At the DD-r2SCANH+SOC level, Zn4CdS3Te2 (space group P1) shows a theoretical band gap of 2.6 eV.

At the r²SCAN level, Lu3InC6N12 (space group R3, No. 146) shows a mass density of 4.449 g/cc, a nearest-neighbor distance averaged over all atoms of 1.411 Å, an a of 6.228 Å, a lattice constant c of 29.33 Å, an avg. distance from Lu to its 6 NNs of 2.299 Å and an avg. distance from In to its 6 NNs of 2.256 Å.

At the HSEsol level, CoSnCl2F4 (space group P-1, No. 2) shows an average electron effective mass of 0.50 mₑ.

At the GGA-PBEsol level, CdIrZn2 (space group I-4m2, No. 119) shows a DOS near EF (about ±0.2 eV) of 0.338 states/eV per atom, a mean carrier speed at the Fermi energy of 6.529 10⁵ m/s, a polycrystalline shear modulus in the Voigt-Reuss-Hill approximation of 35.59 GPa, a Hill Young's modulus EH of 99.12 GPa, a second-order elastic constant C11 of 178.6 GPa and a second-order elastic constant C12 of 171.5 GPa.

According to r²SCAN, Cd2SrBr6 (space group P-62m, No. 189) has an average electron effective mass of 0.22 mₑ.

According to OFR2, AuAg2In (space group Pmmm, No. 47) has an atomic volume of 18 A^3/atom.

At the LDA+SOC level, WCo (space group Pmma, No. 51) (remark: without LO-TO splitting) shows a top zone-centre optical mode of 273 cm⁻¹.

According to HSE, ordered Zn0.5Hg0.5S (space group Pmn2_1, No. 31) (-0.75% biaxial strain in the (001) plane) (remark: without LO-TO splitting) has a top zone-centre optical mode of 331 cm⁻¹.

According to r²SCAN, Nb8Ag (space group I4/mmm, No. 139) (+1% biaxial strain in the (001) plane) has a DOS near EF (about ±0.2 eV) of 0.943 states/eV per atom, a total energy per atom referenced to zero strain of 2.623 meV/atom and an average in-plane normal stress (+ tensile, − compressive) of 2.177 GPa.

At the LDA level, IrCd2 (space group Fm-3m) shows an atomic volume of 20 A^3/atom.

According to HSE, InGa3O6 (space group Cm) has an E_f of -1.9 eV/atom.

At the EAM (force field) level, Ta3Mo2 (space group R-3m, No. 166) shows a polycrystalline shear modulus in the Voigt-Reuss-Hill approximation of 87.35 GPa, a Hill Young's modulus EH of 230.7 GPa, a second-order elastic constant C11 of 339.0 GPa, a second-order elastic constant C12 of 160.1 GPa, a second-order elastic constant C13 of 145.8 GPa and a second-order elastic constant C33 of 348.8 GPa.

According to rMS-RPBEl, ordered Mg0.5Zn0.5O (space group P4/nmm, No. 129) (-1.5% uniaxial strain along [100]) has an atomic volume of 10 A^3/atom.

According to MS0, Pt3TeSSe4 (space group P3m1, No. 156) has a DOS near EF (about ±0.2 eV) of 0.192 states/eV per atom.

At the RPA@r2SCAN level, TaIrCo (space group P6_3/mmc, No. 194) (remark: doubtful: it includes the strain energy of another functional's geometry) shows an E_f of -0.4 eV/atom.

According to PET-OMAD-S (machine-learned potential), WMo2Si6 (space group C222) has an E_f of -0.5 eV/atom.

At the HSE level, Ga2GeTe (space group I-42d, No. 122) (+1% biaxial strain in the (001) plane) shows a theoretical band gap of 0.9 eV.

At the r²SCAN level, CuZn2GaS4 (space group I-4) shows a lowest zone-center optical phonon frequency (negative if imaginary) of 88.82 cm⁻¹.

According to HSE, PtN2 (space group Pa-3, No. 205) (+1.5% uniaxial strain along [001], other dimensions held) has a theoretical band gap of 2.3 eV.

According to OFR2, Ta3Ir5 (space group Amm2, No. 38) (at 12 GPa) has an atomic volume of 15 A^3/atom.

According to HSE, ordered ScP0.8As0.2 (space group Immm, No. 71) has a theoretical band gap of 0.0 eV.

According to revPBE0, ordered Mg0.5Cd0.5S0.5Te0.5 (space group Pmm2, No. 25) (-3% biaxial strain in the (001) plane) has a theoretical band gap of 2.5 eV.

At the r²SCAN level, AgGaSe2O8 (space group C2/m) (remark: without LO-TO splitting) shows a top zone-centre optical mode of 960 cm⁻¹.

At the HSE level, Nb2O5 (space group C2/m, No. 12) (remark: doubtful: a label or description may not fit the structure that was computed) shows a theoretical band gap of 4.0 eV. As measured, Nb2O5 (U3O8 type) has a band gap of 3.3 eV.

According to PBEsol+DMFT, La2NiIr (space group Cm, No. 8) has a maximum dynamically screened moment of a d shell in the paramagnetic state of 0.070 Bohr magnetons, a largest unscreened (instantaneous) d-shell local moment of 1.042 Bohr magnetons and a ratio of the quasiparticle effective mass to the band mass of 1.066.

At the GGA-PBEsol level, SeO3 (space group Pnna, No. 52) shows an E_f of -0.4 eV/atom. When SeO3 (P-421c) is measured, the formation enthalpy is -39.9 kcal/mol, or -0.433 eV/atom (298 K).

According to r²SCAN, antiperovskite Sc3InN (space group Pm-3m, No. 221) has a DOS near EF (about ±0.4 eV) of 0.445 states/eV per atom.

At the GGA-PBEsol level, Sc2Si2Se7 (space group C2/m, No. 12) (remark: without LO-TO splitting) shows a top zone-centre optical mode of 418 cm⁻¹.

At the LAK level, ordered Hf0.5ZrTi0.5N (space group Amm2, No. 38) (remark: doubtful: it includes the strain energy of another functional's geometry) shows an E_f of -1.3 eV/atom.

According to BLYP, ordered Cd1.5Zn0.5Au (space group P4/mmm, No. 123) (remark: doubtful: it relaxed to a cell whose proportions differ from the given one's by over 8%) has an atomic volume of 22 A^3/atom.

According to SevenNet-l3i5 (machine-learned potential), AgYAl4 (space group Immm, No. 71) (remark: doubtful: it relaxed to a cell whose proportions differ from the given one's by over 8%) has an incompressibility of 68 GPa.

At the MACE-MPA-0 (machine-learned potential) level, YNb3Al8 (space group R3m, No. 160) shows an incompressibility of 148 GPa.